Q: What does GGA-PBE give for GaAlN2 (Cm, No. 8)?
A: The average electron effective mass is 0.23 m_0.

Q: What does GGA-PBE give for Cu2GaAlO4 (C2/m)?
A: The average electron effective mass is 0.53 m_0.

Q: What does r²SCAN give for SnSi2O6 (C2, No. 5)?
A: The average electron effective mass is 0.60 m_0.

Task: estimate the r²SCAN result for PbCaZr2O6 (P4/mmm, No. 123).
Answer: average electron effective mass 0.70 m_0